TaTiSr$_2$O$_6$ (P4/mmm) | r2SCAN+U | average Bader charge of Sr: 1.63 e | average Bader charge of Ti: 2.17 e | average Bader charge of Ta: 2.87 e | average Bader charge of O: -1.38 e